Zn-on-Hf substitutional defect near the amorphous HfO$_2$/amorphous InGa$_3$Zn$_2$O$_8$ heterointerface, 0.9 Å into the amorphous HfO2 from interface 2, at a site bonded to 6 O; hybrid DFT (HSE06) (remark: one site in one model; a metastable level; includes a wider rearrangement of the stack; involves a charge at which the stack's own anions bond to each other; not converged with the cell's size; this method missed its lab check); +2/+1 CTL referenced to the VBM of amorphous InGa$_3$Zn$_2$O$_8$ 1.10 eV; E$_{CBM}$(a-InGa$_3$Zn$_2$O$_8$) − ε(+2/+1) 1.76 eV; +2/+1 CTL referenced to the VBM of amorphous HfO$_2$ 1.03 eV; E$_{CBM}$(a-HfO$_2$) − ε(+2/+1) 4.53 eV